With DFT (r2SCAN), we obtain for Co15Ga2Sm2 (R-3m, No. 166) a site moments without 4f moments (Sm) of -0.22 μB and a site moments without 4f moments (Ga) of -0.04 μB.
Calculations on Pt2Y2Zn15 (R-3m, No. 166) with DFT (r2SCAN) yield a colour CIELAB (L*) of 81, a colour CIELAB (a*) of 4, a colour CIELAB (b*) of 4 and a colour CIELAB (C*) of 5.
Calculations on O4ScSr2 (I4/mmm, No. 139) with DFT (r2SCAN) yield a colour CIELAB (L*) of 41, a colour CIELAB (a*) of 30, a colour CIELAB (b*) of 28 and a colour CIELAB (C*) of 41.
With r2SCAN+U, we obtain for BaCr2FeO8 (P-1, No. 2) a calculated least direct gap slope with log volume of 0.57 eV, a log moment slope with log volume of -0.07 and a hydrostatic bulk modulus of 17.5 GPa.
Calculations on TlVO(SO4)2 (P212121) with r2SCAN with spin–orbit coupling yield a valence spin splitting of 0.00 meV and a conduction spin splitting of 0.00 meV.
Calculations on HoS8Tl4Tm3 (R-3m, No. 166) with r2SCAN+rVV10 yield a distance to the next valence band of 0.85 eV.
Calculations on IrRhZn2 (Cm, No. 8) with DFT (r2SCAN) yield a colour CIELAB (L*) of 82, a colour CIELAB (a*) of -1, a colour CIELAB (b*) of -1 and a colour CIELAB (C*) of 2.
Calculations on Ti2Cu4Zn3 (P-3m1) with DFT (r2SCAN) yield a mean interband ε2 from 800 to 2500 nm of 36.
With DFT (r2SCAN), we obtain for Au2La5 (C2/c, No. 15) a states at the Fermi level of 1.03 per eV per atom.
With r2SCAN shifted to the HSE06 gap, we obtain for AsO6SbZn (P-31c, No. 163) an onset of direct absorption at 1 per μm of 4.04 eV, a calculated onset above band gap of 0.21 eV, an onset of direct absorption at 10 per μm of 5.62 eV, a direct absorption at 589 nm of 0.00 per μm and an efficiency of an ideal solar cell 0.5 μm thick by direct absorption of 0.0 %.
Calculations on AcIn2Mg6 (P4/mmm, No. 123) with DFT (r2SCAN) yield a colour CIELAB (L*) of 88, a colour CIELAB (a*) of 1, a colour CIELAB (b*) of -1 and a colour CIELAB (C*) of 2.
Calculations on RbNp3O9 (P1) with r2SCAN+U yield a largest spin moment within a sphere of 1.79 μB.
Calculations on LaNbSi (I4/mmm, No. 139) with DFT (r2SCAN) yield a plasma frequency of 2.77 eV, a rms Fermi velocity of 3.40 ×10⁵ m/s, a resistivity times mean free path of 24.1 ×10⁻¹⁶ Ω m², a lowest plasma frequency of 1.52 eV, a highest plasma frequency of 3.21 eV and a resistivity times mean free path along best axis of 18.5 ×10⁻¹⁶ Ω m².
Calculations on Mg6AuIn (P-6m2) with DFT (r2SCAN) yield an absorption of a small sphere in water (400 to 700 nm) of 8.8 μm²/μm³ and an absorption of a small sphere in water (700 to 1350 nm) of 2.1 μm²/μm³.
With r2SCAN+rVV10, we obtain for GaSe2TeY4 (P2/m, No. 10) a nearest neighbours (Y–Ga) of 2.85 Å, a nearest neighbours (Y–Se) of 2.86 Å and a nearest neighbours (Y–Te) of 3.02 Å.
Calculations on AgGaPdPt (P4mm, No. 99) with DFT (r2SCAN) yield a shear modulus of 51.5 GPa, a Young's modulus of 140 GPa, a Poisson ratio of 0.35, a density of 13 g/cm³, a hydrostatic bulk modulus of 160 GPa and a universal anisotropy index of 0.32.